Simulation summary

yttrium chromium niobium oxide YCrNbO6 (Pc, no. 7) / r²SCAN+U / density: 5.30 g/cm³ / energy above competing phases: 44 meV/atom / states at Fermi level: 0.07 per eV per atom
tetragonal Fe2B (I4/mcm), (101) surface / r²SCAN / work function: 4.13 eV; vs measured: Fe2B (I4/mcm): work function 3.3 eV